Simulation summary

gaseous MoCl4(NMe2), name: tetrachloro(dimethylamido)molybdenum by binary-encounter-Bethe (BEB) theory on Hartree-Fock orbitals with an ωB97M-V threshold (remark: not checked against measurements; Hartree-Fock's electronic state may differ from DFT's) -> total electron-impact ionization cross section at 10 eV 0.221 Å², total electron-impact ionization cross section at 12 eV 0.764 Å², total electron-impact ionization cross section at 15 eV 3.21 Å², total electron-impact ionization cross section at 20 eV 8.53 Å², total electron-impact ionization cross section at 30 eV 16.0 Å², total electron-impact ionization cross section at 50 eV 22.3 Å²
gaseous TiBr2, name: titanium dibromide by binary-encounter-Bethe (BEB) theory on Hartree-Fock orbitals with an ωB97M-V threshold (remark: not checked against measurements; Hartree-Fock's electronic state may differ from DFT's) -> total electron-impact ionization cross section at 10 eV 0.107 Å², total electron-impact ionization cross section at 12 eV 0.590 Å², total electron-impact ionization cross section at 15 eV 2.81 Å², total electron-impact ionization cross section at 20 eV 5.89 Å², total electron-impact ionization cross section at 30 eV 9.25 Å², total electron-impact ionization cross section at 50 eV 11.4 Å²
gaseous PbS2, name: lead disulfide by binary-encounter-Bethe (BEB) theory on Hartree-Fock orbitals with an ωB97M-V threshold (remark: not checked against measurements; too low, as an outer core shell is left out) -> total electron-impact ionization cross section at 10 eV 0.177 Å², total electron-impact ionization cross section at 12 eV 1.27 Å², total electron-impact ionization cross section at 15 eV 3.58 Å², total electron-impact ionization cross section at 20 eV 6.53 Å², total electron-impact ionization cross section at 30 eV 9.78 Å², total electron-impact ionization cross section at 50 eV 11.6 Å²
gaseous Ga(CH2Ph)Cl2, name: (benzyl)dichlorogallium by binary-encounter-Bethe (BEB) theory on Hartree-Fock orbitals with an ωB97M-V threshold (remark: not checked against measurements) -> total electron-impact ionization cross section at 10 eV 0.304 Å², total electron-impact ionization cross section at 12 eV 1.01 Å², total electron-impact ionization cross section at 15 eV 3.28 Å², total electron-impact ionization cross section at 20 eV 8.29 Å², total electron-impact ionization cross section at 30 eV 15.6 Å², total electron-impact ionization cross section at 50 eV 21.7 Å²
gaseous RhMeCl2, name: dichloro(methyl)rhodium by binary-encounter-Bethe (BEB) theory on Hartree-Fock orbitals with an ωB97M-V threshold (remark: not checked against measurements; Hartree-Fock's electronic state may differ from DFT's; a ground state's spin is unsure) -> total electron-impact ionization cross section at 10 eV 0.0134 Å², total electron-impact ionization cross section at 12 eV 0.194 Å², total electron-impact ionization cross section at 15 eV 1.68 Å², total electron-impact ionization cross section at 20 eV 4.65 Å², total electron-impact ionization cross section at 30 eV 8.89 Å², total electron-impact ionization cross section at 50 eV 12.5 Å²
gaseous InH2(NH2), name: amidodihydridoindium by binary-encounter-Bethe (BEB) theory on Hartree-Fock orbitals with an ωB97M-V threshold (remark: not checked against measurements) -> total electron-impact ionization cross section at 10 eV 0.105 Å², total electron-impact ionization cross section at 12 eV 0.507 Å², total electron-impact ionization cross section at 15 eV 1.52 Å², total electron-impact ionization cross section at 20 eV 3.17 Å², total electron-impact ionization cross section at 30 eV 5.29 Å², total electron-impact ionization cross section at 50 eV 7.18 Å²
gaseous MoCl3I, name: trichloroiodomolybdenum by binary-encounter-Bethe (BEB) theory on Hartree-Fock orbitals with an ωB97M-V threshold (remark: not checked against measurements; its ionization threshold is unsure; Hartree-Fock's electronic state may differ from DFT's) -> total electron-impact ionization cross section at 10 eV 0.268 Å², total electron-impact ionization cross section at 12 eV 0.884 Å², total electron-impact ionization cross section at 15 eV 2.83 Å², total electron-impact ionization cross section at 20 eV 7.33 Å², total electron-impact ionization cross section at 30 eV 12.9 Å², total electron-impact ionization cross section at 50 eV 17.1 Å²
gaseous Al(NH2), name: amidoaluminium by binary-encounter-Bethe (BEB) theory on Hartree-Fock orbitals with an ωB97M-V threshold (remark: not checked against measurements) -> total electron-impact ionization cross section at 10 eV 0.486 Å², total electron-impact ionization cross section at 12 eV 1.25 Å², total electron-impact ionization cross section at 15 eV 2.28 Å², total electron-impact ionization cross section at 20 eV 3.70 Å², total electron-impact ionization cross section at 30 eV 5.31 Å², total electron-impact ionization cross section at 50 eV 6.24 Å²
gaseous Ti(SiH3)(OMe)3, name: trimethoxo(silyl)titanium by binary-encounter-Bethe (BEB) theory on Hartree-Fock orbitals with an ωB97M-V threshold (remark: not checked against measurements; Hartree-Fock's electronic state may differ from DFT's) -> total electron-impact ionization cross section at 10 eV 0.290 Å², total electron-impact ionization cross section at 12 eV 0.693 Å², total electron-impact ionization cross section at 15 eV 2.59 Å², total electron-impact ionization cross section at 20 eV 6.53 Å², total electron-impact ionization cross section at 30 eV 13.0 Å², total electron-impact ionization cross section at 50 eV 18.6 Å²
gaseous GaMe3(PMe3), name: trimethyl(trimethylphosphine)gallium by binary-encounter-Bethe (BEB) theory on Hartree-Fock orbitals with an ωB97M-V threshold (remark: not checked against measurements) -> total electron-impact ionization cross section at 10 eV 0.545 Å², total electron-impact ionization cross section at 12 eV 1.58 Å², total electron-impact ionization cross section at 15 eV 3.66 Å², total electron-impact ionization cross section at 20 eV 9.16 Å², total electron-impact ionization cross section at 30 eV 17.0 Å², total electron-impact ionization cross section at 50 eV 23.4 Å²
gaseous TaF3(OH), name: trifluoro(hydroxo)tantalum by binary-encounter-Bethe (BEB) theory on Hartree-Fock orbitals with an ωB97M-V threshold (remark: not checked against measurements; Hartree-Fock's electronic state may differ from DFT's) -> total electron-impact ionization cross section at 10 eV 0.116 Å², total electron-impact ionization cross section at 12 eV 0.269 Å², total electron-impact ionization cross section at 15 eV 0.462 Å², total electron-impact ionization cross section at 20 eV 1.36 Å², total electron-impact ionization cross section at 30 eV 3.83 Å², total electron-impact ionization cross section at 50 eV 6.42 Å²
gaseous RhH(CO)4, name: tetracarbonylhydridorhodium by binary-encounter-Bethe (BEB) theory on Hartree-Fock orbitals with an ωB97M-V threshold (remark: not checked against measurements; Hartree-Fock's electronic state may differ from DFT's) -> total electron-impact ionization cross section at 10 eV 0.258 Å², total electron-impact ionization cross section at 12 eV 0.728 Å², total electron-impact ionization cross section at 15 eV 1.74 Å², total electron-impact ionization cross section at 20 eV 3.83 Å², total electron-impact ionization cross section at 30 eV 8.65 Å², total electron-impact ionization cross section at 50 eV 13.3 Å²
gaseous V(SiH3)Cl3, name: trichloro(silyl)vanadium by binary-encounter-Bethe (BEB) theory on Hartree-Fock orbitals with an ωB97M-V threshold (remark: not checked against measurements; Hartree-Fock's electronic state may differ from DFT's) -> total electron-impact ionization cross section at 10 eV 0.103 Å², total electron-impact ionization cross section at 12 eV 0.294 Å², total electron-impact ionization cross section at 15 eV 1.65 Å², total electron-impact ionization cross section at 20 eV 5.65 Å², total electron-impact ionization cross section at 30 eV 10.9 Å², total electron-impact ionization cross section at 50 eV 15.1 Å²
gaseous AlH2(SMe), name: dihydrido(methanethiolato)aluminium by binary-encounter-Bethe (BEB) theory on Hartree-Fock orbitals with an ωB97M-V threshold (remark: not checked against measurements) -> total electron-impact ionization cross section at 10 eV 0.113 Å², total electron-impact ionization cross section at 12 eV 0.698 Å², total electron-impact ionization cross section at 15 eV 2.17 Å², total electron-impact ionization cross section at 20 eV 4.84 Å², total electron-impact ionization cross section at 30 eV 8.18 Å², total electron-impact ionization cross section at 50 eV 10.4 Å²
gaseous GeMe2, name: dimethylgermanium by binary-encounter-Bethe (BEB) theory on Hartree-Fock orbitals with an ωB97M-V threshold (remark: not checked against measurements; a structure keeps a stray imaginary mode) -> total electron-impact ionization cross section at 10 eV 0.521 Å², total electron-impact ionization cross section at 12 eV 1.20 Å², total electron-impact ionization cross section at 15 eV 2.25 Å², total electron-impact ionization cross section at 20 eV 4.64 Å², total electron-impact ionization cross section at 30 eV 7.71 Å², total electron-impact ionization cross section at 50 eV 9.83 Å²
gaseous Zn(OtBu), name: (tert-butoxo)zinc by binary-encounter-Bethe (BEB) theory on Hartree-Fock orbitals with an ωB97M-V threshold (remark: not checked against measurements) -> total electron-impact ionization cross section at 10 eV 0.252 Å², total electron-impact ionization cross section at 12 eV 0.682 Å², total electron-impact ionization cross section at 15 eV 1.89 Å², total electron-impact ionization cross section at 20 eV 4.98 Å², total electron-impact ionization cross section at 30 eV 9.65 Å², total electron-impact ionization cross section at 50 eV 13.8 Å²